Q: What does DFT (PBEsol) give for a Cu₅La₄Y(110) slab (No. 123) (10.0 Å slab)?
A: The density of states within about 0.2 eV of the Fermi energy is 1.023 states/eV per atom.

Task: estimate the vdW-DF2 result for an Al₅Co₂Ni₂Ru(010) slab (No. 38) (6.0 Å slab).
Answer: net magnetization 0.00 μ_B/atom

Q: What does r2SCAN meta-GGA give for a Co₅Ta₄(100) slab (No. 139) (12.0 Å slab) (remark: doubtful: it includes the strain energy of another functional's geometry)?
A: The surface energy is 3.27 J/m2.

Q: What does DFT-LDA give for the (11-20) surface of SrPtAl2 (R-3m) (10.8 Å film) (remark: doubtful: it includes the strain energy of another functional's geometry)?
A: The surface energy is 1.38 J/m2.